A missing Sr atom in Sr2CaBN3 (No. 123) (at the allowed chemical potentials that minimize its formation energy) was studied in r²SCAN with HSE06 band edges (remark: further charges may be stable), where its formation energy ΔE_f with the Fermi level at the center of the bandgap equals 2.09 eV.